* a-InGaZnO4 obtained at a quenching rate of 3 K ps⁻¹, O atom (bonded to 3 In at 1.99 to 2.15 Å), melt-quench model no. 8, without defects: HSE06 on r²SCAN geometries (remark: such values missed their lab check; a learned potential made the glass) oxygen-17 quadrupolar coupling C_Q 5.01 MHz